Calculated properties

With r²SCAN, we obtain for ScMgZrIr (space group F-43m) a permittivity at 633 nm (ε1) of 4.2 and a permittivity at 633 nm (ε2) of 14. With r²SCAN, we obtain for Sr2PtSn6 (space group #38) a permittivity at 633 nm (ε1) of -2.4 and a permittivity at 633 nm (ε2) of 16. Calculations on Sc2HfCu (space group #123) with r²SCAN yield a permittivity at 633 nm (ε1) of -5.1 and a permittivity at 633 nm (ε2) of 13. With r²SCAN, we obtain for LaTaCo (space group P4/nmm) a permittivity at 633 nm (ε1) of 6.5 and a permittivity at 633 nm (ε2) of 22. With r²SCAN, we obtain for MgPtAg2 (space group #123) a permittivity at 633 nm (ε1) of -11 and a permittivity at 633 nm (ε2) of 9.9. With r²SCAN, we obtain for TiNi4Pt3 (space group #139) a permittivity at 633 nm (ε1) of -11 and a permittivity at 633 nm (ε2) of 32. Calculations on CaZn6Ge2 (space group #123) with r²SCAN yield a permittivity at 633 nm (ε1) of -5.3 and a permittivity at 633 nm (ε2) of 27. With r²SCAN, we obtain for ZrTa3Co2 (space group Fmm2) a permittivity at 633 nm (ε1) of -3.9 and a permittivity at 633 nm (ε2) of 28. Calculations on CrO2 (space group Pnma) with r2SCAN+U yield a permittivity at 633 nm (ε1) of 0.82 and a permittivity at 633 nm (ε2) of 3.1. With r²SCAN, we obtain for BaIr4Ge6 (space group Fmm2) a permittivity at 633 nm (ε1) of 20 and a permittivity at 633 nm (ε2) of 16. Calculations on HfIrGe (space group #189) with r²SCAN yield a permittivity at 633 nm (ε1) of 13 and a permittivity at 633 nm (ε2) of 18. Calculations on copper(I) gallium oxide (space group #122) with r²SCAN yield a permittivity at 633 nm (ε1) of 2.9 and a permittivity at 633 nm (ε2) of 1.6. Calculations on La3Pd7P4 (space group #12) with r²SCAN yield a permittivity at 633 nm (ε1) of 7.0 and a permittivity at 633 nm (ε2) of 18. Calculations on Sr2CaPt7Al2 (space group #166) with r²SCAN yield a permittivity at 633 nm (ε1) of -4.5 and a permittivity at 633 nm (ε2) of 17. With r²SCAN, we obtain for Pt6AuZn (space group #123) a permittivity at 633 nm (ε1) of -16 and a permittivity at 633 nm (ε2) of 21. With r²SCAN, we obtain for TiNi9Si2 (space group #123) a permittivity at 633 nm (ε1) of -11 and a permittivity at 633 nm (ε2) of 31. With r²SCAN, we obtain for WC-type molybdenum mononitride (space group #187) a permittivity at 633 nm (ε1) of -6.2 and a permittivity at 633 nm (ε2) of 5.2. Calculations on Sr3Rh4As4 (space group I-43m) with r²SCAN yield a permittivity at 633 nm (ε1) of -1.3 and a permittivity at 633 nm (ε2) of 15. Calculations on La2Au3ZnSi4 (space group #115) with r²SCAN yield a permittivity at 633 nm (ε1) of 5.4 and a permittivity at 633 nm (ε2) of 19. With r²SCAN, we obtain for K3CeF8 (space group #221) a permittivity at 633 nm (ε1) of 2.6 and a permittivity at 633 nm (ε2) of 0.18. With r²SCAN, we obtain for V3WCr2 (space group #123) a permittivity at 633 nm (ε1) of 7.7 and a permittivity at 633 nm (ε2) of 30. Calculations on KY2Ti2O5S2 (space group P4/mmm) with r²SCAN yield a permittivity at 633 nm (ε1) of 3.4 and a permittivity at 633 nm (ε2) of 0.16. Calculations on Mg4Rh5In (space group #123) with r²SCAN yield a permittivity at 633 nm (ε1) of -5.5 and a permittivity at 633 nm (ε2) of 14. Calculations on TaPd12Sn3 (space group #123) with r²SCAN yield a permittivity at 633 nm (ε1) of -4.7 and a permittivity at 633 nm (ε2) of 37. With r²SCAN, we obtain for ScMg3Pd3 (space group #160) a permittivity at 633 nm (ε1) of -14 and a permittivity at 633 nm (ε2) of 13. Calculations on TaMoSe2S2 (space group #187) with r2SCAN+rVV10 yield a permittivity at 633 nm (ε1) of 13 and a permittivity at 633 nm (ε2) of 4.0. With r2SCAN+rVV10, we obtain for BiSb3 (space group #25) a permittivity at 633 nm (ε1) of -11 and a permittivity at 633 nm (ε2) of 46. With r²SCAN, we obtain for SrMgPt4 (space group #216) a permittivity at 633 nm (ε1) of -6.5 and a permittivity at 633 nm (ε2) of 16. Calculations on CaY2Cu6 (space group P6/mmm) with r²SCAN yield a permittivity at 633 nm (ε1) of -12 and a permittivity at 633 nm (ε2) of 9.8. With r²SCAN, we obtain for Pd4AgAu4 (space group I4/mmm) a permittivity at 633 nm (ε1) of -7.9 and a permittivity at 633 nm (ε2) of 17. Calculations on YZrNi8B2 (space group #191) with r²SCAN yield a permittivity at 633 nm (ε1) of -6.4 and a permittivity at 633 nm (ε2) of 24. Calculations on VRuIrPt (space group Pmmm) with r²SCAN yield a permittivity at 633 nm (ε1) of -2.0 and a permittivity at 633 nm (ε2) of 52.